## gallium zinc oxide (amorphous, 5 Ga per 1 Zn), O atom (bonded to 3 Ga; 3.01 Å from the defect) at interstitial H (charge +1; as a hydroxyl; nearest metals Ga at 2.4 Å, Ga at 2.4 Å, Ga at 2.8 Å, Ga at 3.0 Å and Ga at 3.1 Å)
r2SCAN results
remark: such values missed their lab check; a learned potential made the glass
C_Q(¹⁷O): 4.58 MHz
asymmetry ηQ of the quadrupole coupling tensor: 0.34

## 4H-SiC, complex formed by a beryllium dopant on a silicon site and an oxygen interstitial, in its lowest form at each charge
HSE06 results
remark: not checked against measurements
lowest principal value of the force dipole tensor at defect charge q = -2, Fermi level at the top of the valence band (positive when it dilates the crystal): 0.6 eV
elastic dipole P_mid (intermediate eigenvalue, positive for outward expansion of the crystal), charge -2, EF = VBM: 5.4 eV
largest elastic dipole eigenvalue at charge -2, Fermi energy at the valence-band maximum (positive if the lattice expands): 27.2 eV

## transition state of the gas-phase protolysis Al(CH3CH(CH3)O)(CH3)Cl + HCl → Al(CH3CH(CH3)O)Cl2 + CH4, singlet path
ωB97X-D3(BJ) results
imaginary frequency magnitude: 820 cm-1
sum of Hirshfeld atomic charges Σq over the fragment from reactant 1: -0.07 e

## silver interstitial in amorphous HfSiO4, charge +1, mean over cells
RPA on r2SCAN's orbitals results
remark: not checked against measurements; a learned potential made the glass; from 1 of 3 cells
correction to the r2SCAN barrier for migrating 10 Å from the lowest-energy site: 0.11 eV

## aqueous [TiF2(OH)(H2O)3], octahedral, doublet
B3LYP-D4/C-PCM with no outer waters results
distance from the most positive H to its bonded O atom: 0.971 Å
zero-point vibrational energy (ZPVE): 233.7 kJ/mol
coordination number of Ti: 6

## amorphous In-Ga-Zn oxide (In:Ga:Zn = 5:1:6), O atom (bonded to 1 In and 3 Zn; 3.88 Å from the defect) at an O vacancy holding two H (charge +2; as one H on metal and a hydroxyl; the missing O was bonded to 4 Zn; nearest metals Zn at 1.9 Å, Zn at 1.9 Å, Zn at 2.0 Å, Zn at 2.0 Å and Ga at 3.6 Å)
r2SCAN results
remark: such values missed their lab check; a learned potential made the glass
C_Q(¹⁷O): -2.92 MHz
asymmetry ηQ of the quadrupole coupling tensor: 0.63

## the fourth intermediate in the aqueous cleavage of the Si-N bond of SiF3-NHSiH3 (a cluster model of silicon nitride) by water (helped by H2SO4), 3 further explicit waters, etchant at 1 mol/L, its parts already together, associative path; at this point: adduct
B3LYP-D4/C-PCM results
internuclear separation R(Si–O) of the new bond: 1.650 Å
angle between the newly bound group and the leaving group at the reaction center: 88 °

## wurtzite GaN alloyed with Zn and Zr at 8.33% and 8.33% of the cation sites, respectively, (0001) film at 0% biaxial strain, one quasi-random Ga40Zn4Zr4N48 cell, uniform polarization reversal through the layered hexagonal structure
r2SCAN results
remark: not checked against measurements
ferroelectric switching barrier: 441.7 meV per formula unit
end-point energy difference of the switching path (final minus initial) at fixed dopant arrangement: 0.5 meV per formula unit
half of the polarisation reversal 2P_s along the c-axis: 126.3 μC cm⁻²

## SiH3N(CH3)2* → SiH2N(CH3)2* + H* on the Si-terminated tetragonal WSi2(112) surface with 4.8 CH3/nm² preadsorbed, 1.24 nm² cell
optB88-vdW//rev-vdW-DF2 results
remark: the same calculation in rev-vdW-DF2 missed its lab check on clean surfaces' barriers; the surface itself rearranges
activation energy (Ea) relative to the adsorbed reactant state: 1.47 eV
transition-state level on the energy profile, with the gas-phase reactant as zero: 1.04 eV

## interstitial O near the interface of Al2SiO5 on GaN(0001), 0.4 Å into the amorphous Al2SiO5 from interface 2, the N face, (000-1), of GaN against Al2SiO5, bonded to 1 H + 1 N at charge 0, bonded to 2 Al at charge -2
HSE06 results
remark: one site in one model; a metastable level; includes a wider rearrangement of the stack; the defect moves or rebonds away from this site; this method missed its lab check
energy of the 0/-1 transition level relative to the valence-band edge of GaN: 0.82 eV
conduction band minimum of GaN minus the (0/-1) charge transition level: 2.39 eV
(0/-1) charge transition level above the VBM of amorphous Al2SiO5: 1.76 eV
energy from the 0/-1 transition level up to the amorphous Al2SiO5 CBM: 3.95 eV
energy of the -1/-2 transition level relative to the valence-band edge of GaN: 0.53 eV
conduction band minimum of GaN minus the (-1/-2) charge transition level: 2.68 eV

## transition state of the gas-phase ligand exchange Rh(EtCp)(CO)2 + AlH3 → RhH(CO)2 + AlH2(EtCp), singlet path, step 2 of 2
ωB97X-D3(BJ) results
r_Al–C (bond formed during the reaction): 2.04 Å
Al-C MBO (bond formed on reaction): 0.91

## HfZrO4 in Pc, La on Hf's site next to La on Zr's site, polar orthorhombic phase, Hf and Zr in alternate (001) planes, charge -1, spin 1/2, about C1 symmetry, nucleus: Zr with 7 O at 2.03 to 2.26 Å, 2.26 Å from the atom with the most spin
r2SCAN on HSE06 geometries results
remark: this charge is never the stable one; the defect's images may have set the spin's place
⁹¹Zr quadrupole coupling constant CQ: -33.1 MHz
local spin population from Voronoi analysis: -0.005 electrons

## α-Al2O3 in R-3c, Ca on Al's site next to interstitial Cu, charge +2, spin 1, about C1 symmetry
DD-PBE0 on HSE06 geometries results
net unpaired spin on all aluminum atoms combined: -0.01 electrons
net unpaired spin on all calcium atoms combined: 0.00 electrons
net unpaired spin on all copper atoms combined: 1.05 electrons
net unpaired spin on all oxygen atoms combined: 0.97 electrons

## near-interface N vacancy complexed with 2 H atoms for Si3N4 on the polar faces of Al0.25Ga0.75N, 1.2 Å into the amorphous Si3N4 from interface 1, the metal face, (0001), of Al0.25Ga0.75N against Si3N4
HSE06 results
remark: one site in one model; a metastable level; this method missed its lab check
energy of the 0/-1 transition level relative to the valence-band edge of Al0.25Ga0.75N: 3.03 eV

## orthorhombic Hf0.5Zr0.5O2 (Pbcn, nonpolar) doped with 6.25 cation% Al and 3.12 anion% Cl, stress-free, one quasi-random Hf15Zr15Al2O62Cl2 cell
r2SCAN+rVV10 results
mean net Bader charge of Al: 2.59 e
mean net Bader charge of Hf: 2.73 e
mean net Bader charge of Zr: 2.69 e
mean net Bader charge of O: -1.37 e
mean net Bader charge of Cl: -0.77 e

## a-Na2Si2O5, reaction Na-O + NH3 → Na-NH2 + H-O of one molecule with one Na-O bond, at one 2.28 Å bond picked as typical, with the attacked Na bonded to 5 O, and the leaving O to 1 Si and 3 Na at angles of 86°, 99° and 134° to the bond
r2SCAN+rVV10 results
remark: a learned potential made the glass; other bonds change too; includes a lasting rearrangement of the glass
zero-point energy correction to the pre-reaction complex energy (relative to the free gas and the empty glass): 0.12 eV
zero-point energy correction to the transition-state energy relative to the free gas and the empty glass: 0.03 eV
ΔE_ZPE for the reaction (starting from the free gas and the empty glass): 0.01 eV